First-principles data

* Mg2SnSe4 (Imma): r2SCAN+rVV10 theoretical bandgap 0.46 eV
* LuZrCo<sub>2</sub>Si<sub>2</sub> (P2<sub>1</sub>/m, no. 11), (20-1)-oriented surface, spin-paired calculation: GGA-PBEsol surface energy σ 2.12 J/m²
* cobalt blue (CoAl<sub>2</sub>O<sub>4</sub>), neutral vacancy on the oxygen sublattice (VO), O-rich growth conditions: r2SCAN+U defect formation energy 6.69 eV
* CuMgSi<sub>2</sub>O<sub>6</sub> (P2<sub>1</sub>/c, no. 14): HSE theoretical bandgap 3.99 eV
* YAlSi (I4<sub>1</sub>md, no. 109): r²SCAN enthalpy of formation -0.67 eV per atom
* La<sub>2</sub>WO<sub>6</sub> (P2<sub>1</sub>2<sub>1</sub>2<sub>1</sub>, no. 19): r²SCAN Wulff-shape surface energy Σγ_hkl A<sub>hkl</sub>/ΣA_hkl 0.84 J/m², percentage of total facet area from the dominant form in the equilibrium morphology 31 %, equilibrium morphology flatness 1.09, particle elongation (Gibbs–Wulff construction) 1.02, Wadell sphericity of the Wulff polyhedron 0.92, 5 nm particle formation energy -3.172 eV per atom
* Zn<sub>2</sub>PCl (P4<sub>1</sub>2<sub>1</sub>2, no. 92): HSE theoretical smallest valence-to-conduction band separation at the same k-point 3.08 eV, crystal density 3.35 g/cm3, E<sub>hull</sub> (compound itself excluded from the hull) 15 meV/atom
* Ca4CdO5 (I4/mmm): r²SCAN cell volume per atom 13.6 A^3/atom